Computed values

crystal & symmetry & system & functional & result \\
\hline
ordered W$_{0.5}$Mo$_{0.5}$S$_2$ & - & 2D sheet & PBE+U & ionization potential 5.91 eV \\
BaSrPdO3 & Imm2 & at 12 GPa & HSE06@PBE & theoretical E$_{gap}$ 2.16 eV \\